Computed values

With TASK, we obtain for S on C's site near the interface of SiO2 on the polar faces of 4H-SiC (1.2 Å into the 4H-SiC from interface 1, the Si face, (0001), of 4H-SiC against SiO2, at a site bonded to 4 Si) (remark: one site in one model; the same calculation in HSE06 missed its lab check) an E(+2/0) − E_V in terms of the 4H-SiC valence band edge of 2.33 eV.